{"formula": "SiO₂(101) (α-cristobalite, single SiOH: 4.9 nm⁻²)", "case": "intact adsorbed ScCp3, adsorption density 0.61 nm⁻²", "xc": "r2SCAN on r2SCAN+rVV10 geometries", "remark": "partly dissociated, with a bond stretched by over 18%", "ΔVL on adsorption with respect to the adsorbate-free substrate [eV]": 0.01}
{"formula": "surface-hydroxylated m-HfO₂(1̄11) (2.3 OH_t and 2.3 OH_br per nm²)", "case": "intact adsorbed BuNH2, adsorption density 0.76 nm⁻²", "xc": "r2SCAN on r2SCAN+rVV10 geometries", "ΔVL on adsorption with respect to the adsorbate-free substrate [eV]": -0.58}
{"formula": "OH-terminated amorphous Al₂O₃ (7.2 OH nm⁻²)", "case": "intact adsorbed BCl3, adsorption density 0.90 nm⁻²", "xc": "r2SCAN on r2SCAN+rVV10 geometries", "remark": "one small patch, and a learned potential made the glass; the surface is metastable, as it has a lower form; a bond of the surface opens", "ΔVL on adsorption with respect to the adsorbate-free substrate [eV]": 0.83}
{"formula": "Si(100)-(2×1), with one H on each dimer atom", "case": "reacted NiCp2 (inserted into a surface Si-Si bond), coverage 0.85 per nm²", "xc": "r2SCAN on r2SCAN+rVV10 geometries", "remark": "other products may be lower", "ΔVL on adsorption with respect to the adsorbate-free substrate [eV]": -0.20}
{"formula": "amorphous Si₃N₄ (NH₂: 4.3 nm⁻², NH: 4.3 nm⁻²)", "case": "intact adsorbed InMe3, adsorption density 0.86 nm⁻²", "xc": "r2SCAN on r2SCAN+rVV10 geometries", "remark": "one small patch, and a learned potential made the glass; the surface is metastable, as it has a lower form; at best metastable, as a reacted form is lower", "ΔVL on adsorption with respect to the adsorbate-free substrate [eV]": 0.76}